Simulation summary

HSE06 on r2SCAN geometries predicts that an O atom (bonded to 3 Zn at 1.86 to 1.90 Å) in amorphous gallium zinc oxide with an atomic Ga:Zn ratio of 1:5 (non-defective cell, melt-quench realization 2) (remark: such values missed their lab check; a learned potential made the glass) has a quadrupole coupling C_Q of ¹⁷O of 4.55 MHz.